Relaxed structures from a DFT study of interstitial Si at the C core of the Lomer edge dislocation in SiC (F-43m)

They can include metastable forms and reference structures, such as a clean host or a free molecule. Learned potentials proposed many of the starting structures, and made any amorphous part.

The defect in the dipole's cell (C280Si281, charge +1, net moment 1 μB), relaxed in r2SCAN:
561
Lattice="15.3561 -15.482 -1.5404 15.3562 15.482 1.5401 0 0 12.3218" pbc="T T T"
Si 15.329 -13.81 0.007
C 13.919 -12.656 0.009
C 16.98 -12.72 0.003
Si 15.747 -9.393 0.005
Si 18.827 -9.438 -0.001
Si 12.724 -9.338 0.009
Si 9.721 -9.237 0.01
C 20.423 -8.354 -0.006
C 14.263 -8.279 0.006
C 17.308 -8.305 0.002
C 8.183 -8.219 0.008
C 11.258 -8.229 0.008
Si 6.647 -5.174 0.006
Si 9.718 -5.174 0.006
Si 12.721 -5.082 0.005
Si 15.713 -4.995 0.003
Si 18.798 -4.953 0
Si 21.931 -4.897 -0.005
Si 25.098 -4.873 -0.007
C 8.182 -4.186 0.006
C 5.178 -4.067 0.006
C 11.186 -4.069 0.005
C 14.147 -3.914 0.003
C 17.192 -3.866 0.001
C 20.31 -3.799 -0.003
C 26.747 -3.778 0.003
C 23.496 -3.721 -0.008
Si 7.04 -1.045 0.005
Si 9.335 -1.046 0.004
Si 4.192 -0.676 0.004
Si 12.185 -0.681 0.003
Si 1.147 -0.573 0.008
Si 15.229 -0.586 0.002
Si 18.327 -0.521 0.001
Si 28.75 -0.499 0.018
Si 21.515 -0.379 0.001
Si 25.507 -0.394 0.015
C 15.088 -14.893 1.548
Si 14.086 -11.557 1.541
Si 17.14 -11.618 1.536
C 18.766 -10.557 1.536
C 15.672 -10.486 1.54
Si 8.182 -7.201 1.546
Si 11.261 -7.201 1.545
Si 14.274 -7.204 1.542
Si 17.316 -7.191 1.537
Si 20.417 -7.212 1.533
Si 23.528 -7.206 1.533
C 6.637 -6.19 1.546
C 9.725 -6.191 1.546
C 12.764 -6.131 1.544
C 15.772 -6.09 1.541
C 18.851 -6.078 1.536
C 21.96 -6.055 1.527
Si 8.184 -3.182 1.545
Si 5.252 -3.023 1.545
Si 11.116 -3.025 1.545
Si 14.025 -2.828 1.543
Si 17.073 -2.765 1.541
Si 20.225 -2.678 1.538
Si 23.498 -2.562 1.53
C 6.77 -2.054 1.544
C 9.598 -2.055 1.545
C 3.935 -1.759 1.544
C 12.433 -1.763 1.544
C 15.445 -1.674 1.543
C 18.534 -1.617 1.541
C 28.533 -1.601 1.55
C 21.742 -1.494 1.539
Si 6.245 1.437 1.542
Si 10.132 1.434 1.542
Si 3.063 1.604 1.544
Si 13.312 1.598 1.543
Si 16.397 1.66 1.543
Si 19.416 1.751 1.543
Si 22.237 2.064 1.549
C 8.185 2.412 1.541
C 4.788 2.658 1.541
C 11.583 2.658 1.542
C 14.745 2.759 1.543
C 17.796 2.827 1.543
C 20.686 3.034 1.546
Si 6.618 5.952 1.537
Si 9.745 5.954 1.538
Si 12.892 6.048 1.541
Si 15.972 6.087 1.544
Si 18.983 6.157 1.545
Si 22 6.248 1.55
C 8.18 7.119 1.534
C 11.289 7.144 1.538
C 14.408 7.185 1.545
C 17.445 7.218 1.545
C 20.46 7.256 1.547
Si 18.999 10.402 1.546
Si 12.908 10.544 1.546
Si 16.001 10.498 1.545
C 14.518 11.636 1.544
C 17.572 11.575 1.546
C 12.666 -10.398 1.552
Si 26.825 -2.663 1.553
C 25.304 -1.499 1.564
Si 27.647 1.749 1.555
Si 24.821 2.051 1.56
C 26.374 3.021 1.553
C 23.537 3.291 1.553
C 23.487 -3.738 3.045
Si 15.378 -13.779 3.065
C 17.009 -12.705 3.079
C 13.959 -12.63 3.087
Si 15.762 -9.379 3.069
Si 18.831 -9.439 3.073
Si 12.73 -9.328 3.083
Si 9.72 -9.226 3.088
C 20.421 -8.361 3.071
C 14.269 -8.274 3.081
C 17.317 -8.298 3.073
C 8.181 -8.214 3.087
C 11.26 -8.224 3.086
Si 6.647 -5.174 3.085
Si 9.718 -5.174 3.085
Si 12.721 -5.083 3.084
Si 15.712 -4.997 3.081
Si 18.794 -4.957 3.077
Si 21.923 -4.909 3.061
Si 25.094 -4.88 3.076
C 8.182 -4.186 3.085
C 5.178 -4.067 3.085
C 11.186 -4.069 3.084
C 14.147 -3.915 3.083
C 17.191 -3.868 3.081
C 20.307 -3.804 3.075
C 26.739 -3.778 3.099
Si 7.039 -1.045 3.084
Si 9.334 -1.046 3.085
Si 4.191 -0.676 3.084
Si 12.185 -0.681 3.083
Si 1.145 -0.574 3.084
Si 15.228 -0.586 3.083
Si 18.325 -0.521 3.081
Si 28.745 -0.501 3.085
Si 21.513 -0.382 3.082
Si 25.482 -0.413 3.134
C 5.907 0.378 3.083
C 10.468 0.376 3.083
C 2.815 0.521 3.085
C 13.559 0.515 3.083
C 16.64 0.575 3.083
C 19.733 0.666 3.082
C 27.33 0.666 3.129
C 22.699 1.044 3.094
C 24.336 1.03 3.097
Si 8.186 3.583 3.079
Si 4.917 3.767 3.078
Si 11.457 3.765 3.081
Si 14.591 3.854 3.082
Si 17.639 3.917 3.082
Si 20.592 4.088 3.085
Si 26.467 4.065 3.101
Si 23.54 4.247 3.102
C 6.598 4.789 3.077
C 9.772 4.791 3.079
C 12.958 4.93 3.082
C 16.051 4.996 3.083
C 19.04 5.103 3.084
C 22.013 5.24 3.093
C 25.067 5.237 3.096
Si 11.286 8.289 3.08
Si 14.399 8.297 3.086
Si 17.438 8.285 3.085
Si 20.457 8.28 3.087
C 12.858 9.421 3.087
C 15.938 9.407 3.086
C 18.952 9.355 3.086
C 9.732 9.454 3.074
Si 14.642 12.735 3.088
Si 17.698 12.661 3.086
C 16.276 13.818 3.086
C 15.225 -14.851 4.617
Si 17.166 -11.605 4.615
Si 14.146 -11.493 4.595
C 18.783 -10.551 4.618
C 15.713 -10.451 4.608
C 12.682 -10.385 4.625
Si 8.181 -7.199 4.627
Si 11.262 -7.201 4.626
Si 14.275 -7.206 4.622
Si 17.313 -7.194 4.617
Si 20.41 -7.219 4.608
Si 23.52 -7.21 4.613
C 6.636 -6.189 4.626
C 9.726 -6.191 4.626
C 12.765 -6.132 4.625
C 15.77 -6.092 4.621
C 18.844 -6.084 4.615
C 21.945 -6.066 4.599
Si 8.185 -3.184 4.625
Si 5.256 -3.025 4.624
Si 11.116 -3.027 4.624
Si 14.02 -2.829 4.624
Si 17.062 -2.767 4.622
Si 20.201 -2.684 4.619
Si 23.44 -2.627 4.589
C 6.772 -2.055 4.625
C 9.599 -2.057 4.624
C 3.942 -1.758 4.626
C 12.43 -1.763 4.624
C 15.438 -1.674 4.623
C 18.518 -1.617 4.622
C 25.178 -1.598 4.636
C 28.551 -1.572 4.645
C 21.709 -1.5 4.62
Si 6.258 1.439 4.621
Si 10.131 1.435 4.622
Si 3.088 1.611 4.619
Si 13.308 1.599 4.622
Si 16.389 1.663 4.621
Si 19.401 1.759 4.618
Si 22.222 2.072 4.628
C 8.187 2.412 4.62
C 4.802 2.661 4.62
C 11.581 2.659 4.622
C 14.741 2.761 4.622
C 17.788 2.831 4.621
C 20.676 3.04 4.623
C 23.552 3.267 4.646
Si 6.618 5.949 4.615
Si 9.745 5.952 4.619
Si 12.892 6.047 4.623
Si 15.972 6.087 4.624
Si 18.983 6.157 4.625
Si 21.999 6.251 4.63
C 8.18 7.114 4.614
C 11.29 7.141 4.621
C 14.407 7.186 4.625
C 17.444 7.218 4.626
C 20.458 7.258 4.628
Si 18.998 10.402 4.625
Si 12.903 10.545 4.63
Si 15.999 10.498 4.627
C 14.515 11.635 4.631
C 17.57 11.575 4.625
Si 26.782 -2.658 4.652
Si 27.699 1.786 4.651
Si 24.818 1.989 4.663
C 26.371 2.998 4.658
Si 21.896 -4.933 6.141
C 23.422 -3.782 6.12
Si 28.99 -0.425 6.082
Si 15.442 -13.754 6.166
C 17.051 -12.693 6.165
C 14.115 -12.494 6.168
Si 15.765 -9.378 6.165
Si 18.835 -9.436 6.161
Si 12.735 -9.327 6.168
Si 9.722 -9.223 6.169
C 20.424 -8.356 6.157
C 14.273 -8.275 6.165
C 17.319 -8.299 6.162
C 8.181 -8.212 6.168
C 11.263 -8.224 6.167
Si 6.648 -5.175 6.166
Si 9.717 -5.175 6.166
Si 12.719 -5.085 6.165
Si 15.704 -5 6.162
Si 18.778 -4.963 6.156
Si 25.05 -4.89 6.166
C 8.183 -4.187 6.165
C 5.179 -4.067 6.166
C 11.185 -4.07 6.165
C 14.141 -3.916 6.164
C 17.176 -3.87 6.161
C 20.277 -3.811 6.156
C 26.736 -3.794 6.177
Si 7.05 -1.048 6.164
Si 9.339 -1.049 6.165
Si 4.226 -0.676 6.164
Si 12.18 -0.681 6.164
Si 1.235 -0.565 6.16
Si 15.214 -0.585 6.163
Si 18.291 -0.517 6.16
Si 21.424 -0.362 6.155
C 5.929 0.381 6.164
C 10.466 0.376 6.163
C 2.867 0.531 6.165
C 13.552 0.516 6.163
C 16.623 0.578 6.162
C 19.693 0.677 6.156
C 24.264 0.943 6.195
C 22.62 1.067 6.179
Si 8.19 3.583 6.16
Si 4.93 3.77 6.159
Si 11.457 3.765 6.162
Si 14.591 3.854 6.163
Si 17.637 3.918 6.163
Si 20.591 4.092 6.165
Si 26.473 4.09 6.169
Si 23.547 4.25 6.175
C 6.604 4.79 6.158
C 9.773 4.79 6.16
C 12.958 4.929 6.163
C 16.051 4.996 6.164
C 19.039 5.104 6.165
C 22.015 5.24 6.171
C 25.068 5.25 6.17
Si 11.282 8.287 6.163
Si 14.399 8.294 6.166
Si 17.438 8.285 6.167
Si 20.456 8.281 6.167
C 12.858 9.417 6.167
C 15.936 9.409 6.169
C 18.952 9.356 6.166
C 9.722 9.453 6.158
Si 14.648 12.735 6.166
Si 17.706 12.659 6.164
C 16.29 13.823 6.17
Si 24.663 -0.885 6.315
C 27.682 0.854 6.292
Si 23.185 -2.475 7.556
C 15.226 -14.851 7.717
Si 17.167 -11.604 7.713
Si 14.147 -11.492 7.74
C 15.714 -10.451 7.723
C 18.783 -10.549 7.705
C 12.683 -10.384 7.712
Si 8.181 -7.2 7.708
Si 11.262 -7.202 7.709
Si 14.275 -7.206 7.708
Si 17.313 -7.194 7.705
Si 20.41 -7.213 7.7
Si 23.518 -7.21 7.698
C 6.637 -6.189 7.707
C 9.726 -6.191 7.707
C 12.764 -6.132 7.707
C 15.769 -6.092 7.705
C 18.843 -6.082 7.701
C 21.948 -6.057 7.692
Si 8.187 -3.185 7.706
Si 5.263 -3.027 7.706
Si 11.114 -3.029 7.706
Si 14.009 -2.83 7.704
Si 17.029 -2.767 7.702
Si 20.108 -2.683 7.697
Si 26.903 -2.75 7.72
C 6.777 -2.055 7.705
C 9.599 -2.058 7.705
C 3.955 -1.756 7.705
C 12.424 -1.763 7.704
C 15.419 -1.672 7.703
C 18.464 -1.613 7.7
C 21.521 -1.479 7.692
C 28.621 -1.494 7.708
Si 27.165 -0.174 7.712
Si 6.274 1.441 7.703
Si 10.131 1.435 7.703
Si 3.121 1.617 7.704
Si 13.307 1.599 7.704
Si 16.387 1.664 7.703
Si 19.401 1.761 7.703
Si 24.84 1.983 7.711
Si 22.221 2.088 7.708
Si 27.926 2.062 7.712
C 8.191 2.411 7.702
C 4.82 2.664 7.703
C 11.581 2.659 7.703
C 14.74 2.761 7.704
C 17.788 2.831 7.704
C 20.674 3.048 7.708
C 26.407 3.028 7.712
C 23.573 3.267 7.711
Si 6.619 5.95 7.699
Si 9.744 5.951 7.7
Si 12.892 6.045 7.703
Si 15.972 6.086 7.705
Si 18.983 6.156 7.706
Si 21.999 6.253 7.708
C 8.178 7.115 7.697
C 11.289 7.139 7.702
C 14.408 7.184 7.705
C 17.445 7.217 7.706
C 20.458 7.258 7.707
Si 19 10.401 7.706
Si 12.909 10.53 7.707
Si 16.002 10.5 7.71
C 14.515 11.65 7.718
C 17.574 11.576 7.707
C 25.796 -1.277 7.759
C 27.682 0.857 9.136
Si 18.832 -9.436 9.247
C 20.424 -8.354 9.242
C 8.181 -8.214 9.249
Si 6.649 -5.175 9.248
Si 9.718 -5.176 9.248
Si 12.719 -5.085 9.248
Si 15.706 -4.999 9.246
Si 18.783 -4.96 9.243
Si 21.918 -4.888 9.216
Si 25.069 -4.866 9.216
C 8.183 -4.187 9.247
C 5.181 -4.068 9.247
C 11.185 -4.07 9.247
C 14.142 -3.916 9.245
C 17.18 -3.868 9.243
C 20.283 -3.802 9.237
C 23.478 -3.679 9.182
Si 7.051 -1.048 9.246
Si 9.339 -1.049 9.246
Si 24.818 -0.772 9.244
Si 4.227 -0.675 9.246
Si 12.181 -0.681 9.245
Si 15.216 -0.585 9.244
Si 18.297 -0.516 9.242
Si 21.445 -0.37 9.24
C 5.929 0.381 9.244
C 10.467 0.376 9.244
C 2.868 0.531 9.244
C 13.554 0.516 9.244
C 16.627 0.578 9.244
C 19.703 0.674 9.245
C 22.635 1.069 9.242
Si 8.19 3.583 9.243
Si 4.93 3.77 9.245
Si 11.457 3.765 9.243
Si 14.591 3.853 9.245
Si 17.638 3.917 9.246
Si 20.591 4.092 9.25
Si 23.547 4.253 9.246
C 6.604 4.791 9.242
C 9.773 4.791 9.242
C 12.958 4.928 9.244
C 16.051 4.995 9.245
C 19.04 5.104 9.248
C 22.015 5.24 9.245
C 25.069 5.251 9.25
Si 11.282 8.285 9.242
Si 14.402 8.291 9.246
Si 17.44 8.283 9.247
Si 20.457 8.281 9.247
C 9.719 9.448 9.238
C 12.859 9.414 9.248
C 15.939 9.406 9.247
C 18.953 9.355 9.247
Si 17.725 12.658 9.246
Si 14.701 12.754 9.248
C 16.321 13.835 9.247
Si 15.38 -13.778 9.269
C 17.01 -12.705 9.25
C 13.961 -12.629 9.252
Si 15.762 -9.378 9.261
Si 12.73 -9.328 9.254
Si 9.721 -9.227 9.251
C 14.269 -8.274 9.251
C 17.317 -8.297 9.251
C 11.26 -8.224 9.25
C 26.755 -3.794 9.254
Si 1.237 -0.565 9.253
Si 28.992 -0.423 9.338
C 24.282 0.987 9.257
Si 26.474 4.092 9.253
C 15.089 -14.893 10.787
Si 14.087 -11.556 10.798
Si 17.141 -11.618 10.792
C 18.767 -10.556 10.785
C 15.673 -10.485 10.791
C 12.668 -10.395 10.788
Si 8.182 -7.202 10.79
Si 11.26 -7.202 10.791
Si 14.273 -7.205 10.79
Si 17.315 -7.191 10.788
Si 20.418 -7.204 10.777
Si 23.526 -7.198 10.774
C 6.638 -6.191 10.789
C 9.725 -6.191 10.789
C 12.763 -6.132 10.789
C 15.77 -6.091 10.787
C 18.848 -6.078 10.784
C 21.964 -6.035 10.769
Si 8.186 -3.183 10.787
Si 5.257 -3.025 10.787
Si 11.116 -3.027 10.787
Si 14.021 -2.829 10.785
Si 17.065 -2.765 10.782
Si 20.207 -2.678 10.778
Si 26.814 -2.657 10.783
Si 23.447 -2.586 10.77
C 6.773 -2.054 10.786
C 9.6 -2.056 10.787
C 3.944 -1.758 10.785
C 12.431 -1.763 10.785
C 15.44 -1.673 10.783
C 18.522 -1.615 10.78
C 25.231 -1.572 10.846
C 28.56 -1.57 10.777
C 21.716 -1.491 10.779
Si 6.259 1.439 10.786
Si 10.132 1.434 10.785
Si 3.089 1.611 10.79
Si 13.309 1.598 10.785
Si 16.391 1.662 10.785
Si 19.406 1.756 10.786
Si 27.702 1.79 10.776
Si 24.822 2.019 10.788
Si 22.226 2.074 10.792
C 8.187 2.412 10.784
C 4.802 2.661 10.785
C 11.582 2.658 10.784
C 14.743 2.76 10.785
C 17.791 2.83 10.786
C 20.679 3.04 10.791
C 26.378 3.007 10.771
C 23.547 3.279 10.783
Si 6.618 5.951 10.782
Si 9.744 5.952 10.782
Si 12.892 6.045 10.784
Si 15.973 6.085 10.786
Si 18.984 6.156 10.788
Si 22 6.251 10.787
C 8.178 7.116 10.78
C 11.289 7.14 10.782
C 14.409 7.183 10.786
C 17.446 7.217 10.787
C 20.459 7.258 10.787
Si 19.002 10.4 10.788
Si 12.918 10.528 10.791
Si 16.005 10.5 10.784
C 17.577 11.576 10.786
C 14.52 11.651 10.779
C 5.907 0.378 12.324
C 10.468 0.376 12.325
C 2.816 0.521 12.325
C 13.56 0.514 12.324
C 16.642 0.575 12.324
C 19.735 0.666 12.323
C 27.334 0.67 12.305
C 22.705 1.046 12.327
C 24.343 1.037 12.338
Si 8.186 3.583 12.323
Si 4.917 3.767 12.325
Si 11.457 3.765 12.324
Si 14.592 3.853 12.325
Si 17.64 3.916 12.327
Si 20.593 4.088 12.33
Si 26.47 4.069 12.328
Si 23.539 4.253 12.328
C 6.597 4.789 12.322
C 9.772 4.791 12.322
C 12.958 4.928 12.324
C 16.052 4.995 12.326
C 19.041 5.102 12.328
C 22.011 5.242 12.327
C 25.068 5.239 12.327
Si 11.283 8.292 12.318
Si 14.402 8.293 12.327
Si 17.439 8.285 12.326
Si 20.458 8.279 12.329
C 12.863 9.416 12.328
C 15.938 9.409 12.324
C 18.954 9.354 12.328
C 9.725 9.467 12.309
Si 14.656 12.736 12.331
Si 17.709 12.659 12.329
C 16.293 13.824 12.324
